DFT results

tetragonal WRaO4 (space group I4_1/a, no. 88), temperature: 600 by DFT (PBEsol) => largest eigenvalue of the κl tensor at 600 K (Peierls–Boltzmann equation, DFT-PBEsol) 1.08 W m⁻¹ K⁻¹, smallest eigenvalue of κ_lat (PBEsol, phonon BTE, T = 600 K) 0.97 W m⁻¹ K⁻¹, ratio of highest to lowest directional lattice thermal conductivity at 600 K from the Boltzmann transport equation with PBEsol 1.11, average κL at 600 K without isotope scattering (PBEsol, phonon BTE) 1.04 W m⁻¹ K⁻¹, average phonon linewidth-to-frequency ratio at 600 K from the Boltzmann transport equation with PBEsol 7.7 %, phonon mean free path at 50% cumulative lattice thermal conductivity at 600 K (BTE, PBEsol) 7.6 nm